Simulation summary

formula; symmetry; theory; remark; formation energy [eV/atom]
CrTiCN; R3m, no. 160; PET-OMat-S (machine-learned potential); not the ground state; -0.75
Sc4AlN5; I4/mmm, no. 139; r2SCAN; -; -1.97
Ba4As3; I-43d, no. 220; SevenNet-0 (machine-learned potential); -; -1.15
LiAsNF; R3m, no. 160; SevenNet-0+D3(BJ) (machine-learned potential); doubtful: it relaxed to a cell whose proportions differ from the given one's by over 8%; -1.20
Ni4GeSi3; R3; r2SCAN; -; -0.28
PbTiO2Se; P4mm, no. 99; AM05; -; -1.84
Eu2CrMnBi4; Imm2, no. 44; PET-OMat-S (machine-learned potential); -; -0.25
Gd2PtNiP2; Pmc21, no. 26; PBE+U; -; -1.25
Zn2NF; R3m; PBEsol; doubtful; -0.70
MgMnS2; P-4m2, no. 115; PET-OMat-S (machine-learned potential); -; -0.99
MnSb2VO6; C2/c, no. 15; PBE+U; -; -1.97
AuAgSn8; C222, no. 21; PBE; -; 0.01